Crystal & Space group & System & Theory & Result & measured \\
\hline
WMoP2As2 & Cm & Te substituting for As (5-fold site), 12.5% Te & r²SCAN & lattice constant a 11.54 Å; lattice constant b 3.238 Å; lattice constant c 5.224 Å; mean distance from the doped site to its 5 nearest neighbours 2.645 Å; change in volume per atom 2.056 % & - \\
titanium tungsten niobium silicide TiW$_2$NbSi$_4$ & Pmm2 & - & r²SCAN & lattice constant a 3.119 Å; lattice constant b 7.945 Å; lattice constant c 4.817 Å & - \\
WMo3SeTe7 & P3m1 & - & r²SCAN+rVV10 & lattice constant a 3.509 Å; lattice constant c 28.14 Å & - \\
YScGa2N4 & C2/m & - & PBEsol & lattice constant a 5.528 Å; lattice constant b 3.192 Å; lattice constant c 10.18 Å; density 6.189 g/cm³; mean distance to the nearest neighbour 2.205 Å; mean distance from Sc to its 6 nearest neighbours 2.229 Å & - \\
cobalt palladium silicide CoPdSi$_2$ & P2$_1$ & - & PBEsol & lattice constant a 4.590 Å; lattice constant b 4.612 Å; lattice constant c 4.604 Å; density 7.551 g/cm³; mean distance to the nearest neighbour 2.379 Å; β of the conventional cell 91.80 ° & - \\
δ1-molybdenum mononitride & - & - & r²SCAN & lattice constant a 2.866 Å; lattice constant c 2.843 Å; density 9.026 g/cm³; mean distance to the nearest neighbour 2.182 Å; mean distance from Mo to its 6 nearest neighbours 2.182 Å & a = 2.86, c = 2.804 Å (WC type); MoN (hexagonal): density = 9.2 g/cm³ (298 K) \\
MgGe$_2$Br$_6$ & P$\bar{3}$m1 & - & rVV10 & lattice constant a 3.988 Å; lattice constant c 18.96 Å & - \\
NaTl-type LiZn & - & Pb incorporated on the Zn sublattice, 1 in 16 & PBEsol & lattice constant a 6.125 Å; mean distance from the doped site to its 8 nearest neighbours 2.779 Å; change in volume per atom 3.166 % & - \\
K3Na3B2S6 & P-1 & Se substituting for S (site 2 of 3), 1 in 12 & PBEsol & lattice constant a 6.865 Å; lattice constant b 7.114 Å; lattice constant c 8.714 Å; mean distance from the doped site to its nearest neighbour 1.997 Å; change in volume per atom 2.167 % & - \\
cobalt nickel silicide CoNiSi$_2$ & P2$_1$ & - & PBEsol & lattice constant a 4.423 Å; lattice constant b 4.431 Å; lattice constant c 4.433 Å; density 6.643 g/cm³; mean distance to the nearest neighbour 2.324 Å; β of the conventional cell 90.23 ° & - \\
lanthanum iridium arsenide LaIr$_2$As$_2$ & P4/nmm & - & PBE & lattice constant a 4.329 Å; lattice constant c 10.13 Å; density 11.77 g/cm³; mean distance to the nearest neighbour 2.651 Å; shortest distance between two atoms 2.462 Å & - \\
Na$_3$Cl$_2$I & P$\bar{3}$m1 & - & PBE & lattice constant a 4.226 Å; lattice constant c 10.35 Å & - \\